formula  functional  result
h⁺ in Al2O3 (corundum) at −1% and −1% strain  HSE with exact exchange tuned to Koopmans' condition for each design  polaron self-trapping energy 0.692 eV; energy barrier for hopping 0.124 eV; vertical (optical) detrapping energy 2.49 eV; energy retained after loss of the hole 0.000 eV
h⁺ in SnO2 (rutile) at +1% and −3% strain  Ours   (PBEsol+U)  polaron self-trapping energy 0.931 eV; energy barrier for hopping 0.489 eV; vertical (optical) detrapping energy 2.42 eV
h⁺ in Ga2O3 (corundum) at 0% and +3% strain  Ours   (PBEsol+U)  polaron self-trapping energy 1.19 eV; energy barrier for hopping 0.586 eV; vertical (optical) detrapping energy 3.13 eV
a hole in MgO at strains of −0.1% and +1%  HSE with exact exchange tuned to Koopmans' condition for each design  polaron self-trapping energy 0.344 eV; energy barrier for hopping 0.110 eV; energy retained after loss of the hole 0.000 eV